Computed values

Q: What does SevenNet-0 (machine-learned potential) give for trigonal MgCdZn₄O₆ (space group P3m1)?
A: The bulk modulus is 118 GPa.